Computed values

r²SCAN predicts that the (0 1 3) facet of Lu₇Pd₂Te₂ (Imm2) has a surface formation energy of 0.93 J/m^2.
r2SCAN+rVV10 gives Ga₄Mn (Im3̄m) a formation energy from the elements of -0.14 eV per atom.